[r2SCAN] nickel monoaluminide (NiAl) (Pm3̄m, No. 221), freestanding 0.61 nm (110) film, 3-atomic-layer slab, ordered O adsorption on the top side at a coverage of 8.6 × 10¹⁴ atoms/cm² (remark: this method missed its lab check on elements' work functions): average work function of the top and bottom surfaces = 5.28 eV